Simulation summary

When La dissolved in cubic AlMo₃ (Pm3̄n) (element-rich limits at μ_i = μ_i(pure element) or where a vacancy formation energy reaches zero, other compounds neglected) is calculated with PBEsol on r2SCAN geometries (remark: the same calculation in r2SCAN missed its lab check), the equilibrium activation energy of diffusion by Mo vacancies, from its most stable site (Mo-rich) is 5.71 eV and the equilibrium activation energy of diffusion by Mo vacancies, from its most stable site (Al-rich) is 5.39 eV.
We ran RPBE on r2SCAN geometries on Os dissolved in tetragonal MoSi₂ (molybdenum disilicide) (I4/mmm) (element-rich limits at μ_i = μ_i(pure element) or where a vacancy formation energy reaches zero, other compounds neglected) (remark: the same calculation in r2SCAN missed its lab check; may not be converged with the cell's size; this route is in doubt) and found that its equilibrium activation energy of diffusion by Mo vacancies, from its most stable site (Mo-rich) is 9.21 eV and its equilibrium activation energy of diffusion by Mo vacancies, from its most stable site (Si-rich) is 7.83 eV.
We ran optB86b-vdW on r2SCAN geometries on dissolved Ge in MoC (P-6m2) (rich limits set by the pure elements or spontaneous vacancies, ignoring other compounds) (remark: the same calculation in r2SCAN missed its lab check; this route is in doubt) and found that its equilibrium activation energy of diffusion by Mo vacancies, from its most stable site (Mo-rich) is 10.02 eV and its equilibrium activation energy of diffusion by Mo vacancies, from its most stable site (C-rich) is 8.67 eV.